| formula | space group | functional | remark | result |
|---|---|---|---|---|
| ordered Sn0.75Ge0.25(012) | Pmma | r²SCAN | perhaps lowered by a distortion | surface energy 0.68 J/m² |
| lithium zinc titanium fluoride LiZnTiF7 | R3 | r²SCAN | - | formation energy -3.20 eV per atom |
| NiPd11Tl4H3 | P4mm | r²SCAN | - | bulk modulus 148 GPa |
| HeBa3C6 | R-3m | r²SCAN | - | magnetic moment 0.00 μB per atom |